## chalcopyrite AgGaS₂ (I-42d, tetragonal)
r2SCAN meta-GGA results
remark: the highest polar mode's
TO(Γ) frequency: 360 cm-1